We ran PBEsol on the (001) surface of HfGeO4 in I41/a (5.2 Å film) and found that its surface energy is 1.11 J/m^2. We ran r2SCAN on the (100) surface of RuC2 in Pmmn (5.1 Å film) (remark: doubtful: the cells may differ in a second way, such as a distortion that only some of them made, so their differences needn't come from the stated change) and found that its surface energy is 3.12 J/m^2.